According to ωB97M-V//r2SCAN+rVV10, the reaction Ru(acac)2(CO)2 → Ru(acac)2(CO)* + CO (Ru(acac)2(CO)2 = bis(acetylacetonato)dicarbonylruthenium) on amorphous SiO2 with 4.1 OH per nm² (1.45 nm² cell) (remark: r2SCAN+rVV10 missed its lab check on barriers; one patch of a glass that a learned potential made; the slab has a lower form) has an ETS − EIS, with the adsorbed state as initial state (IS) of 1.75 eV and a TS energy relative to separated reactants of 0.36 eV.

According to ωB97M-V//PBE0-D3(BJ), the gas-phase reaction Co(EtCp)2 → Co(EtCp) + EtCp (remark: not checked against measurements; a ground state's spin is unsure) has a BDE_298 of 352.4 kJ mol⁻¹, a G(products) − G(reactants) at 298 K and 1 bar of 286 kJ mol⁻¹, a G(products) − G(reactants) at 500 K and 1 bar of 240 kJ mol⁻¹ and a G(products) − G(reactants) at 700 K and 1 bar of 195 kJ mol⁻¹.

At the r2SCAN+rVV10 level, the etch step (*N)2(*NH)SnF + HF(g) → (*N)2SnF2···*NH2 (HF adding across the Sn-N back bond (to *NH); Sn in place of the reacting Si atom) on β-Si3N4(0001) surface with 6.0 NH2 groups and 6.0 NH groups per nm² (cell area 1.50 nm²) (remark: the saddle may be that of another motion) shows an outward dipole moment of the cell at the TS relative to the unreacted surface of -0.21 e Å.

According to rev-vdW-DF2//r2SCAN+rVV10, the reaction SiH3Cl(g) → SiH2Cl* + H* (dissociative adsorption) at two neighbouring atoms of a step's edge (bare Si and bare Si) on otherwise H-covered Si(001)-2×1 with unrebonded SB steps (4.73 nm² cell) (remark: not checked against measurements) has an adsorption energy before reaction (negative if bound) of -0.30 eV and a reaction energy from separated reactants to product of -2.38 eV.